First-principles data

TiVSi<sub>2</sub> (Immm) / PET-OMat-S (machine-learned potential) / bulk modulus: 149 GPa
Cd<sub>3</sub>HgTeS<sub>3</sub> (Cm) / SevenNet-l3i5 (machine-learned potential) / bulk modulus: 47 GPa
In2GaAl2As5 (R3m) / DFT-PBEsol / bulk modulus: 64 GPa
Be<sub>3</sub>ZnO<sub>4</sub> (Amm2) / DFT-PBE / bulk modulus: 167 GPa